First-principles data

compound & symmetry & functional & volume [Å³ per atom] \\
\hline
Ag2 Co1 Sc3 & Cmmm & SevenNet-0 (machine-learned potential) & 18.7 \\
S2 Se4 Zr3 & C2/m & rVV10 & 25.2 \\